cubic C(111) grown on CuGaO2(01-12)
functional: r2SCAN+rVV10 with HSE06 band edges
ΔE_c (film relative to the substrate): 3.08 eV